{"formula": "monoclinic Ca3Pt4Si2", "sg": "C2/m, No. 12", "case": "(010) facet, 4.2 Å thick", "xc": "rMS-RPBEl", "remark": "doubtful: it includes the strain energy of another functional's geometry", "surface energy σ [J/m2]": 1.00}
{"formula": "CaPdAgSi2", "sg": "I-4m2", "case": "(100) surface, 4.2 Å film", "xc": "LDA", "remark": "doubtful: it includes the strain energy of another functional's geometry", "surface energy σ [J/m2]": 1.33}
{"formula": "LiScF4", "sg": "I41/a", "case": "(001) surface, 7.5 Å film", "xc": "PET-MAD-S 1.6+D3(BJ) (machine-learned potential)", "surface energy σ [J/m2]": 0.71}
{"formula": "tetragonal FePtNi2", "sg": "I-4m2, No. 119", "case": "(100) facet, 7.3 Å thick", "xc": "r2SCAN", "surface energy σ [J/m2]": 2.40}
{"formula": "rhombohedral CdInSbSe", "sg": "R3m, No. 160", "case": "(11-20) facet, 6.7 Å thick", "xc": "PBEsol", "surface energy σ [J/m2]": 0.37}
{"formula": "Pt3Cu4", "sg": "I4/mmm", "case": "(100) surface, 5.5 Å film", "xc": "BEEF-vdW", "remark": "doubtful: it includes the strain energy of another functional's geometry", "surface energy σ [J/m2]": 1.53}
{"formula": "rhombohedral CaLa2ZrO6", "sg": "R-3, No. 148", "case": "(11-20) facet, 6.0 Å thick", "xc": "LDA", "remark": "doubtful: it includes the strain energy of another functional's geometry", "surface energy σ [J/m2]": 0.99}
{"formula": "NiCuIn4", "sg": "P4/mmm", "case": "(101) surface, 3.6 Å film", "xc": "PBEsol", "surface energy σ [J/m2]": 0.85}
{"formula": "WMo2Cr", "sg": "P4mm", "case": "(110) surface, 4.3 Å film", "xc": "PET-OMat-S (machine-learned potential)", "surface energy σ [J/m2]": 2.75}
{"formula": "orthorhombic PbHg4Se5", "sg": "Imm2, No. 44", "case": "(100) facet, 8.8 Å thick", "xc": "r2SCAN", "surface energy σ [J/m2]": 0.16}
{"formula": "tetragonal CsReO4", "sg": "I41/amd, No. 141", "case": "(001) facet, 14.7 Å thick", "xc": "SevenNet-0 (machine-learned potential)", "surface energy σ [J/m2]": 0.14}
{"formula": "rhombohedral YBiO3", "sg": "R-3, No. 148", "case": "(10-11) facet, 9.8 Å thick", "xc": "LDA", "remark": "doubtful: it includes the strain energy of another functional's geometry", "surface energy σ [J/m2]": 0.92}